| formula | space group | case | theory | remark | result |
|---|---|---|---|---|---|
| Co (single atom) / free-standing pristine 1L 1H-NbS₂ | - | where it lands | rev-vdW-DF2 | - | Bader charge of Co 0.28 e; Hirshfeld moment of Co 1.12 μB; net spin moment 3.27 μB; shortest Co-S distance 2.11 Å; shortest Co-Nb distance 2.66 Å |
| cubic Al₃Sc | Pm3̄m, #221 | cobalt diffusion by exchange with a vacancy, on Al's site, paired with a vacancy of Al | r²SCAN | - | Bader charge of Co (at the transition state) -1.94 e; magnetic moment of Co (at the transition state) 1.39 μB; relaxation volume (at the transition state) -0.6 Å³; shortest Co-Al distance (at the transition state) 2.33 Å; shortest Co-Sc distance (at the transition state) 2.97 Å |
| one Co atom on a free-standing octahedral (1T) PtSe₂ monolayer missing one Se atom from its upper face | - | where it lands from below | r2SCAN+rVV10 | - | Bader charge of Co 0.74 e; Hirshfeld moment of Co 2.13 μB; net spin moment 3 μB; shortest Co-Se distance 2.29 Å; shortest Co-Pt distance 2.48 Å |
| Rh | Fm-3m | Co migration by the vacancy mechanism, on Rh's site, paired with a vacancy of Rh | r²SCAN | - | Bader charge of Co (in the lowest state) 0.49 e; magnetic moment of Co (in the lowest state) 2.14 μB; relaxation volume (in the lowest state) -6.7 Å³; shortest Co-Rh distance (in the lowest state) 2.66 Å |
| one Co atom on a free-standing 1H-WS₂ sheet missing one complete WS_6 trigonal prism | - | where it lands | r2SCAN+rVV10 | - | Bader charge of Co 0.14 e; Hirshfeld moment of Co 2.35 μB; net spin moment 3 μB; shortest Co-W distance 2.95 Å |
| bare Co(0001) slab | - | surface Co atom (bonded to 9 Co, and to Al of the adsorbate; level with the adsorbate-free surface's top heavy atom; one of 3 alike) beside reacted AlCl3 (split into AlCl (on Co) and 2 × Cl (on Co)), coverage 1.19 per nm² | r2SCAN on r2SCAN+rVV10 geometries | other products may be lower | Bader charge of Co (ground state) -0.43 e; Bader charge of Co (with the core hole, counting its charge) -0.42 e; local spin moment of Co (ground state) 1.65 μB; local spin moment of Co (with the core hole) 0.38 μB |
| hexagonal TaN | P6̄m2, #187 | cobalt dopant on a nitrogen site | r²SCAN | - | Bader charge of Co -0.90 e; magnetic moment of Co 0.0 μB; relaxation volume 9.6 Å³; shortest Co-Ta distance 2.31 Å; shortest Co-N distance 2.92 Å |
| WC | P-6m2 | Co on W's site | r²SCAN | - | Bader charge of Co 0.56 e; magnetic moment of Co 1.08 μB; relaxation volume -3.1 Å³; shortest Co-C distance 2.22 Å; shortest Co-W distance 2.80 Å |
| tetragonal Ti₂CN | I4₁/amd, #141 | cobalt interstitial defect, an ordered alloy | r²SCAN | - | Bader charge of Co 0.21 e; magnetic moment of Co 0.0 μB; relaxation volume 15.8 Å³; shortest Co-C distance 1.91 Å; shortest Co-N distance 1.93 Å; shortest Co-Ti distance 2.15 Å |
| CoSi₂(111) without adsorbates, its outer trilayer consisting of one Co plane between two Si planes | - | surface Co atom (bonded to H and 7 Si; 0.6 Å below the adsorbate-free surface's top heavy atom) beside reacted SiH2(NHtBu)2 (split into C8H21N2Si (on Co and Si) and H (on Co and Si)), coverage 0.91 per nm² | r2SCAN on r2SCAN+rVV10 geometries | other products may be lower | Bader charge of Co (ground state) -0.96 e; Bader charge of Co (with the core hole, counting its charge) -0.69 e |
| cubic Ru | Fm3̄m, #225 | Co_Ru at the (111) CTB | r²SCAN | - | Bader charge of Co (on the site nearest the fault plane) 0.20 e; distance from Co to its nearest atom (on the site nearest the fault plane) 2.641 Å; Bader charge of Co (far from the fault) 0.21 e; distance from Co to its nearest atom (far from the fault) 2.671 Å; relaxation volume (far from the fault) -2.1 Å³ |
| hexagonal TiB₂ | P6/mmm, #191 | cobalt diffusion by exchange with a vacancy, on Ti's site, paired with a vacancy of Ti | r²SCAN | - | Bader charge of Co (at the transition state) 0.43 e; magnetic moment of Co (at the transition state) 1.69 μB; relaxation volume (at the transition state) 2.8 Å³; shortest Co-B distance (at the transition state) 2.19 Å; shortest Co-Ti distance (at the transition state) 2.45 Å |
| orthorhombic Mo₂C | Pbcn, #60 | interstitial cobalt diffusion, axes a < c < b | r²SCAN | - | Bader charge of Co (at the transition state) -0.10 e; magnetic moment of Co (at the transition state) 0.0 μB; relaxation volume (at the transition state) 11.9 Å³; shortest Co-C distance (at the transition state) 1.98 Å; shortest Co-Mo distance (at the transition state) 2.15 Å |
| single interstitial Co atom in a-SiO₂ | - | charge +2, mean over cells' lowest sites | r²SCAN | a learned potential made the glass | Bader charge of Co 1.41 e; net spin moment 3 μB |
| HfN | Fm-3m | Co migration by the vacancy mechanism, on Hf's site, paired with a vacancy of Hf | r²SCAN | - | Bader charge of Co (in the lowest state) 0.81 e; magnetic moment of Co (in the lowest state) 1.94 μB; relaxation volume (in the lowest state) -5.5 Å³; shortest Co-N distance (in the lowest state) 2.21 Å |
| tetragonal Mo₂N | I4₁/amd, #141 | cobalt dopant on a nitrogen site | r²SCAN | - | Bader charge of Co -0.81 e; magnetic moment of Co 0.0 μB; relaxation volume 9.9 Å³; shortest Co-Mo distance 2.16 Å; shortest Co-N distance 2.80 Å |
| Ir | Fm-3m | Co on Ir's site at the top of the slip by 1/6[11-2] on (111) | r²SCAN | - | Bader charge of Co (on the site nearest the fault plane) 0.59 e; distance from Co to its nearest atom (on the site nearest the fault plane) 2.67 Å; Bader charge of Co (far from the fault) 0.62 e; distance from Co to its nearest atom (far from the fault) 2.699 Å; relaxation volume (far from the fault) -2.4 Å³ |
| cubic ZrN | Fm3̄m, #225 | cobalt dopant on a nitrogen site | r²SCAN | - | Bader charge of Co -1.90 e; magnetic moment of Co 0.0 μB; relaxation volume 9.8 Å³; shortest Co-Zr distance 2.36 Å |
| TiAlN2 | I41/amd | Co on Ti's site, an ordered alloy | r²SCAN | - | Bader charge of Co 0.94 e; magnetic moment of Co 2.01 μB; relaxation volume -0.7 Å³; shortest Co-N distance 2.13 Å |
| single interstitial Co atom in a-HfO₂ | - | charge +2, mean over cells' lowest sites | r²SCAN | a learned potential made the glass | Bader charge of Co 1.31 e; net spin moment 3 μB |
| single interstitial Co atom in a-Si₃N₄ | - | charge +2, mean over cells' lowest sites | r²SCAN | a learned potential made the glass; the guest binds to a flaw of the glass in some cells | Bader charge of Co 1.16 e; net spin moment 3 μB |
| cubic RuTi | Pm3̄m, #221 | cobalt diffusion by exchange with a vacancy, on Ru's site, paired with a vacancy of Ru | r²SCAN | - | Bader charge of Co (at the transition state) -0.98 e; magnetic moment of Co (at the transition state) 1.42 μB; relaxation volume (at the transition state) -0.3 Å³; shortest Co-Ti distance (at the transition state) 2.60 Å; shortest Co-Ru distance (at the transition state) 3.00 Å |
| Si(100)-(2×1) with two H atoms per dimer, one at each end | - | Co atom (in C3CoNO4; bonded to 3 C and N) of reacted Co(CO)3(NO) (inserted into a surface Si-Si bond), coverage 0.85 per nm² | r2SCAN on r2SCAN+rVV10 geometries | other products may be lower | Bader charge of Co (ground state) 0.68 e |
| an extra Co atom in porous organosilicate glass (SiCOH) with two methyl groups to three Si | - | charge 0, mean over cells' lowest sites | r²SCAN | the glass is a bond-switching model | Bader charge of Co 0.85 e; net spin moment 2.3 μB |
| cubic NbC | Fm3̄m, #225 | cobalt diffusion by exchange with a vacancy, on C's site, paired with a vacancy of C | r²SCAN | - | Bader charge of Co (in the lowest state) -1.17 e; magnetic moment of Co (in the lowest state) 0.0 μB; relaxation volume (in the lowest state) 6.2 Å³; shortest Co-Nb distance (in the lowest state) 2.34 Å |
| one Co atom on free-standing pristine monolayer h-BN, at 2% biaxial tension | - | where it lands | r2SCAN+rVV10 | - | Bader charge of Co 0.13 e; Hirshfeld moment of Co 2.78 μB; net spin moment 3 μB; shortest Co-B distance 2.33 Å; shortest Co-N distance 2.34 Å |
| Ta4N5 | I4/m | Co migration by the interstitial mechanism | r²SCAN | - | Bader charge of Co (at the transition state) 0.60 e; magnetic moment of Co (at the transition state) 1.37 μB; relaxation volume (at the transition state) 12.5 Å³; shortest Co-N distance (at the transition state) 1.94 Å; shortest Co-Ta distance (at the transition state) 2.50 Å |
| cubic Al | Fm3̄m, #225 | brittle cleavage along a (111) sheet of Co solutes occupying Al lattice sites, 3.63 Co per nm² or 1 per 4 primitive cells of the plane, neutral cell, cut between atomic planes 2.30 Å apart, with Co on the relaxed surface after cleaving | r²SCAN | - | Bader charge of Co -1.29 e; shortest Co-Al distance 2.525 Å; height of Co above the outermost host atom -0.31 Å; magnetic moment of Co 1.33 μB |
| orthorhombic NiSi | Pnma, #62 | cobalt diffusion by exchange with a vacancy, on Ni's site, paired with a vacancy of Ni, axes b < a < c | r²SCAN | - | Bader charge of Co (at the transition state) -0.28 e; magnetic moment of Co (at the transition state) 1.06 μB; relaxation volume (at the transition state) -1.8 Å³; shortest Co-Si distance (at the transition state) 2.11 Å; shortest Co-Ni distance (at the transition state) 2.56 Å |
| Co (single atom) / free-standing pristine 1L 1H-MoSe₂ | - | where it lands | r2SCAN+rVV10 | - | Bader charge of Co 0.39 e; Hirshfeld moment of Co 1.28 μB; net spin moment 1 μB; shortest Co-Se distance 2.21 Å; shortest Co-Mo distance 2.58 Å |
| an extra Co atom in amorphous HfSiO4 | - | charge +2, mean over cells | r²SCAN | a learned potential made the glass | Bader charge of Co (at the start of migration) 1.40 e; net spin moment (at the start of migration) 3 μB; distance from Co to its nearest atom (at the start of migration) 1.98 Å; strain energy of the glass (at the start of migration) 2.31 eV |
| trigonal Nb₂N | P3̄1m, #162 | interstitial cobalt diffusion | r²SCAN | - | Bader charge of Co (at the transition state) -0.92 e; magnetic moment of Co (at the transition state) 0.76 μB; relaxation volume (at the transition state) 11.8 Å³; shortest Co-Nb distance (at the transition state) 2.07 Å |